With DFT (r2SCAN), we obtain for Cu-for-Si substitution at the (114)[1-10] symmetric tilt grain boundary in WSi2 with the C11b structure (substituting on the most compressed Si site, one solute atom per 0.82 nm²) (remark: not checked against measurements) a segregation energy relative to a substitutional site in bulk WSi2 (negative = favorable segregation) of -0.30 eV.
Calculations on Cu substituting for Si at the coincidence interface of tetragonal WSi2(110) with Si-terminated 3C-SiC(111) (one solute atom per 0.71 nm², matched at 4:9 surface cells, rotated by 0.2°, SiC strained by -1.7% and -2.5%) with RPBE (remark: not checked against measurements; an idealized interface, with no sites tried inside the SiC) yield a lowest segregation energy, referenced to a substitutional site in bulk WSi2 (negative values favour segregation) of 0.23 eV.
With DFT (r2SCAN), we obtain for Sb substituting for Si at the coincidence interface of tetragonal WSi2(110) with Ta-terminated WC-type TaN(0001) (substituting on the most compressed Si site, one solute atom per 0.71 nm², matched at 4:9 surface cells, rotated by 0.2°, TaN strained by 3.1% and 2.3%) (remark: not checked against measurements; an idealized interface, with no sites tried inside the TaN) a segregation energy relative to a substitutional site in bulk WSi2 (negative = favorable segregation) of 0.23 eV.
With DFT (r2SCAN), we obtain for Al occupying Si sites at the coincidence-lattice interface of tetragonal WSi2(110) against N-terminated TiN(111) (substituting on the most compressed Si site, one solute atom per 0.71 nm², matched at 4:9 surface cells, rotated by 0.2°, TiN strained by 1.2% and 0.4%) (remark: not checked against measurements; an idealized interface, with no sites tried inside the TiN) a segregation energy relative to a substitutional site in bulk WSi2 (negative = favorable segregation) of -0.66 eV.